DFT results

According to DFT-r2SCAN, the (001) surface of ZrPd2 (space group I4/mmm) (ending in Pd over Zr) has a Pd surface-atom displacement along the outward normal, referenced to the slab center of -0.03 Å.